Simulation summary

bare Cu(111) surface, reaction Hf(MeCp)2Me(OMe) → Hf(MeCp)2(OMe)* + Me* (Hf(MeCp)2Me(OMe) = methoxo(methyl)bis(methylcyclopentadienyl)hafnium) at a full inhibitor layer of butanethiol (bound by BuSH → C4H9S* + ½ H2; 6.1 per nm²), simulation cell cross-section 1.48 nm² by rev-vdW-DF2//r2SCAN+rVV10 (remark: not checked against measurements; a surface atom is drawn up, over an unknown barrier; from a constrained structure, not a true saddle) => ΔE_TS (vs. separated reactants) 2.51 eV, reaction barrier from the adsorbed state 3.01 eV, increase in TS energy caused by the inhibitor, relative to the uninhibited surface, each at its best site 2.79 eV
amorphous mixed oxide of indium, gallium and zinc in the atomic proportions 3:1:2, O atom (of a hydroxyl; neighbours Zn at 2.01 Å (which has 4 O), Ga at 2.04 Å (5 O), Zn at 2.23 Å (5 O); H at 0.987 Å; 0.99 Å from the defect) at interstitial H (charge +1; as a hydroxyl; nearest metals In at 2.5 Å, Zn at 2.5 Å, Zn at 2.5 Å, Ga at 2.7 Å and Ga at 3.0 Å) by r2SCAN ΔSCF (remark: a learned potential made the glass; without the cell's charged background, about 0.2 eV higher per unit of positive charge) => O 1s BE shift vs. mean O BE of the defect-free film 1.36 eV